DFT results

Q: What does DFT (PBEsol) give for rocksalt titanium nitride(001) [Fm-3m] (8.4-Å-thick slab)?
A: The average nearest-neighbor distance is 2.036 Å, the film thickness (nucleus to nucleus) is 6.402 Å and the closest atom–atom distance is 1.968 Å.

Q: What does DFT (PBEsol) give for monoclinic ordered NiGe0.5Si0.5(010) [P21/m] (6.8-Å-thick slab) (remark: doubtful: it includes the strain energy of another functional's geometry)?
A: The E_surf is 1.84 J m-2.

Task: estimate the DFT (PBE) result for orthorhombic intermetallic Fe6Co5Ni [Pmmm].
Answer: mean density of states in a window of roughly ±0.4 eV centred on EF 0.836 states/eV per atom, spin polarisation near the Fermi level -63.07 % and maximum spin magnetic moment on a single atom 2.812 Bohr magnetons

Q: What does DFT (r2SCAN) give for zinc-blende InAs [F-43m] (remark: doubtful: the gap is so narrow that the bands may be crossed or inverted)?
A: The calculated band-gap energy is 0.12 eV.
Measurements on InAs (F-43m) find a band gap of 0.35 eV (bulk).

Q: What does PET-OMat-S+D3(BJ) (machine-learned potential) give for In4AsSb2P [Pm]?
A: The incompressibility is 49 GPa.

Q: What does SCC-DFTB (tight binding) give for 4H-silver(0001) (7.0-Å-thick slab)?
A: The mean density of states in a window of roughly ±0.2 eV centred on EF is 0.375 states/eV per atom.

Task: estimate the DFT (PBE) result for a thin film exposing the (10-10) face of Zr (zirconium) (roughly 11 Å in thickness, outermost Zr sites occupied by Nb).
Answer: E_vac − EF 3.60 eV

Task: estimate the DFT (PBEsol) result for a (110) film of FeRh (about 8 Å thick).
Answer: E_vac − EF 4.94 eV

Q: What does PET-OMat-S (machine-learned potential) give for a neutral Si vacancy (site 2 of 4) in Ge2Si [P3m1] (36-atom cell, Si-rich)?
A: The formation energy E_f is 2.38 eV.

Task: estimate the optB88-vdW result for monoclinic lanthanum scandium yttrium oxide (LaScY2O6) [Cm] (remark: doubtful).
Answer: orientationally averaged effective hole mass (harmonic average) 1.108 mₑ

Task: estimate the WC result for a (100)-oriented surface of monoclinic tantalum rhenium silicide (TaReSi4) [C2/m] (15.8-Å-thick slab).
Answer: E_vac − EF 5.03 eV

Task: estimate the hybrid DFT (HSE06) result for the (110) surface of PbTe [Fm-3m] (13.5 Å film).
Answer: ionisation energy 4.93 eV
As measured, PbTe (Fm-3m) has an ionisation energy of 5 eV (sum of gap and electron affinity).

Task: estimate the DFT (PBE) result for a (11-20)-oriented surface of trigonal indium gallium aluminum arsenide (InGaAlAs3) [P3m1] (8.2-Å-thick slab).
Answer: electron affinity (EA) 3.84 eV

Task: estimate the DFT (PBE) result for a thin film exposing the (0001) face of intermetallic La3Y (roughly 9 Å in thickness, outermost La sites occupied by Ca).
Answer: mean density of states in a window of roughly ±0.2 eV centred on EF 1.481 states/eV per atom

Q: What does DFT (r2SCAN) give for orthorhombic scandium indium nitride (Sc2InN3) [Immm]?
A: The a is 3.230 Å, the cell length b is 4.558 Å, the lattice parameter c is 9.621 Å, the density is 5.785 g/cm3, the average nearest-neighbor distance is 2.238 Å and the mean separation ⟨d⟩ between indium and its 6 closest neighbors is 2.315 Å.

Q: What does DFT (r2SCAN) give for W_Hf (12-fold site) in tetragonal calcium hafnium aluminum carbide (Ca3Hf3Al2C2) [P-4m2] (16.7% W doping)?
A: The mean density of states in a window of roughly ±0.4 eV centred on EF is 0.396 states/eV per atom.

Task: estimate the optB88-vdW result for the (010) surface of NiCu5 [Cmmm] (5.3 Å film).
Answer: E_vac − EF 4.77 eV

Task: estimate the DFT (PBEsol) result for neutral O_i in c-silicon (calculated in a cell of 32 atoms).
Answer: calculated widest DOS gap near the Fermi level EF 0.473 eV and calculated gap between the highest occupied and lowest unoccupied levels 0.473 eV
In experiments on undoped Si (diamond structure, Fd-3m), the band gap is 1.12 eV.

Q: What does rev-vdW-DF2 give for rhombohedral ordered ZnS0.5Se0.5(11-20) [R3m] (7.9-Å-thick slab) (remark: doubtful: it includes the strain energy of another functional's geometry)?
A: The E_surf is 0.51 J m-2.

Q: What does DFT (PBEsol) give for tetragonal potassium nickel selenide (KNi2Se2) [I4/mmm]?
A: The mean density of states in a window of roughly ±0.2 eV centred on EF is 1.074 states/eV per atom.

Q: What does r2SCAN+rVV10 give for Si_Al in rhombohedral ScGaAlInO6 [R3] (1 in every 4 substituted)?
A: The substitution energy E_sub is 3.29 eV.

Q: What does DFT (PBEsol) give for monoclinic Au2PTe3I2 [Pm]?
A: The mean atomic volume is 28.2 Å^3/atom.

Q: What does DFT (PBEsol) give for a (100)-oriented surface of monoclinic MgSiO3 (magnesium metasilicate) [C2/m] (5.2-Å-thick slab)?
A: The ionisation energy is 6.38 eV.

Task: estimate the DFT (PBE) result for Pb substituting for In (site 3 of 5) in In5GaP2As4 [Pm] (1 in 10).
Answer: a 7.456 Å, cell length b 4.295 Å, lattice parameter c 10.51 Å, mean dopant–neighbour distance over the 4 closest atoms 2.760 Å and lattice volume change on a per-atom basis 1.860 %